Simulation summary

Within r2SCAN meta-GGA, Co4NiRh in #2 is found to have a calculated bandgap energy of 0.00 eV.